We ran r²SCAN+rVV10 on a free-standing (-101) film of 8 cation layers cut from monoclinic (P21/c) Hf0.5Zr0.5O2 (Hf and Zr in alternate planes, with 5 H2O taken up on each face per 35 Å² cell) (remark: not checked against measurements; some molecules are loosely bound and turn easily; sensitive to the arrangement of H; the k-mesh can miss a band edge) and found that its ionisation energy (mean of both faces) is 6.30 eV, its electron affinity (mean of both faces) is 1.93 eV and its computed band gap (counting any surface states) is 4.4 eV.
We ran r²SCAN on r²SCAN+rVV10 geometries on a C atom (bonded to 3 H and N; one of 5 alike) of intact adsorbed HfCp(NMe2)3 on bare (1̄11) surface of monoclinic HfO₂ (at a coverage of 0.76/nm²) and found that its Bader charge of C (ground state) is 0.42 e, its Bader charge of C (with the core hole, counting its charge) is -0.74 e, its adsorbate's gain of Bader electrons with the core hole (which overstates the charge transfer) is 0.14 and its range of the initial-state C 1s shifts over the like atoms (highest less lowest) is 0.18 eV.
We ran PBE0-D3(BJ)//ωB97M-V on the gas-phase reaction BH3 → BH + H2 (remark: the same calculation in ωB97M-V missed its lab check on main-group barriers; the saddle lies below the separated products) and found that its activation enthalpy at 298 K (one step) is 360.4 kJ/mol.
We ran rev-vdW-DF2 on an ordered monolayer of the phosphonic acid C10H6F17O3P (R-PO(OH)2 → RPO3H* + ½ H2, R = 1H,1H,2H,2H-perfluorodecyl) on adsorbate-free W(110) surface (3.54 molecules/nm², 1 per cell) (remark: not checked against measurements) and found that its reaction energy per molecule (from the uncoated surface and the gas, negative if favourable) is -3.21 eV, its reaction energy per area (from the uncoated surface and the gas, negative if favourable) is -11.4 eV/nm² and its work function of the uncoated surface is 5.07 eV.
When the reaction MoO2Cl2 → MoO2Cl* + Cl* at a full inhibitor layer of butylphosphonic acid (bound by BuPO3H2 → PC4H10O3* + ½ H2; 5.9 per nm²) on Mo(110) (clean surface) (1.54 nm² surface unit cell) is calculated with rev-vdW-DF2//r²SCAN+rVV10 (remark: not checked against measurements; from a constrained structure, not a true saddle; its electronic state is in doubt; the adsorbed precursor is ionized, so this holds only at about one per cell; the inhibitors move aside, over an unknown barrier), the activation barrier (from the adsorbed state) is 5.88 eV.
We ran r2SCAN on an O atom (bonded to 3 Ga; 3.94 Å from the defect) at interstitial H (charge +1; as a hydroxyl; nearest metals Ga at 2.5 Å, Ga at 2.5 Å, Zn at 2.6 Å, Zn at 2.9 Å and Ga at 3.1 Å) in amorphous ternary oxide containing gallium and zinc in a mole ratio of 5 to 1 (remark: such values missed their lab check; a learned potential made the glass) and found that its quadrupole coupling C_Q of ¹⁷O is 6.04 MHz and its field-gradient asymmetry η is 0.56.
When the aqueous cleavage of the Si-O bond of Si(CH=CH2)(OH)2-OSiH3 (a cluster model of a low-k film or a silane's monolayer) by water (helped by H3PO4) (with 3 extra explicit water molecules and 1 M etchant, via an associative route) is calculated with B3LYP-D4/C-PCM (remark: this method missed its lab check), the Gibbs energy rise at 25 °C (between the two points that set ωB97M-V's barrier) is 91.0 kJ/mol.
When gaseous NbO (name: niobium monoxide) is calculated with ωB97M-V//ωB97X-D3(BJ), the ground-state spin multiplicity is 4.
We ran HSE06 on Oᵢ in A-lanthanum sesquioxide (charge +1, spin 1/2, about Ci symmetry, nucleus: La with 7 O at 2.28 to 2.73 Å, 2.55 Å from the atom with the most spin, mean of 2 alike) (remark: this charge is never the stable one; the isotropic part lacks core polarization) and found that its principal ¹³⁹La hyperfine value (smallest in size) is -3.54 MHz, its principal ¹³⁹La hyperfine value (middle in size) is -3.69 MHz and its principal ¹³⁹La hyperfine value (largest in size) is 58.4 MHz.
When tetrakis(dimethylamido)titanium adsorbed on OH-terminated amorphous SiO₂ (4.1 OH nm⁻²) (1.45 nm² surface unit cell) is calculated with transition-state theory on r²SCAN+rVV10 (remark: not checked against measurements; one patch of a glass that a learned potential made; the slab has a lower form), the Arrhenius activation energy of molecular desorption (250 °C) is 1.21 eV, the log10 of the prefactor of molecular desorption in s⁻¹ (250 °C) is 20.3, the log10 of the rate constant of molecular desorption in s⁻¹ (150 °C) is 5.9, the log10 of the rate constant of molecular desorption in s⁻¹ (250 °C) is 8.7, the log10 of the rate constant of molecular desorption in s⁻¹ (350 °C) is 10.6 and the log10 of the rate constant of molecular desorption in s⁻¹ (450 °C) is 11.9.
We ran r²SCAN+rVV10 on the reaction C6H5S* + H2 → PhSH + H* at a full inhibitor layer of benzenethiol (bound by PhSH + OH* → C6H5S* + H2O; 2.7 per nm²) on amorphous Al2O3 with 7.2 OH per nm² (1.11 nm² cell) (remark: this method missed its lab check on layers' densities and losses; a higher saddle may lie on the way; one patch of a glass that a learned potential made; the reference surface relaxed to a lower form; the slab has a lower form) and found that its transition-state energy (relative to the separated reactants) is 1.22 eV.
We ran ωB97M-V//ωB97X-D3(BJ) on the gas-phase dissociation SnMe3(OPh)⁺ → SnMe3 + OPh⁺ (remark: not checked against measurements) and found that its dissociation energy at 0 K is 4.22 eV.
We ran PBEsol (partly with r²SCAN force constants) + T-matrix and Boltzmann transport on Ti_Zn in IGZO in R3m (ordered structure, charge state +2, phonon-carrier scattering neglected, defect concentration 1×10²⁰ cm⁻³, directionally averaged) (remark: the same calculation in r2SCAN missed its lab check on dopants that give free carriers; the defect's scattering is probably a little low; the real, disordered material conducts heat much less well) and found that its lattice thermal conductivity at 200 K is 33.1 W/(m K), its lattice thermal conductivity at 400 K is 14.6 W/(m K) and its lattice thermal conductivity at 600 K is 9.36 W/(m K).
We ran PBEsol on interstitial F at the coincidence interface of C54 TiSi2(001) with Ta-terminated WC-type TaN(0001) (1 solute per 1.38 nm², 7:19 surface-cell coincidence, twist 4.2°, TaN strain -1.2% and -1.8%, axes set so that a < b < c) (remark: the same calculation in r2SCAN missed its lab check; an idealized interface, with no sites tried inside the TaN; the conductor would break within itself first) and found that its Rice-Wang change in the work of separation per solute atom (negative if embrittling) (solute on the TaN fracture surface) is -2.54 eV.
We ran r²SCAN-D4//ωB97X-D3(BJ) on the gas-phase oxidative addition of Si₂H₆ to Rh(acac) to form Rh(SiH₃)₂(acac) (acac: acetylacetonate) (remark: the same calculation in ωB97M-V missed its lab check on transition metals' reaction enthalpies; a ground state's spin is unsure; a species has a lower, rearranged form; the bond is only partly broken in the product) and found that its reaction enthalpy at 298 K is -281.0 kJ/mol.
When polar orthorhombic (Pca21) Hf₀.₅Zr₀.₅O₂ with Ga on 6.25% of the cation sites and compensating vacancies on 1.56% of the O sites ((001) layer under equibiaxial strain of +1%, one Hf₁₅Zr₁₅Ga₂O₆₃ special quasi-random cell, domain-wall-free switching with interchange of spacer and polar sublayers) is calculated with PBEsol (remark: not checked against measurements), the switching barrier is 20.3 meV per formula unit, the energy of the reversed state relative to the start, with the dopants left in place is 16.6 meV per formula unit and the spontaneous polarization (half the charge switched along c) is 42.6 μC/cm².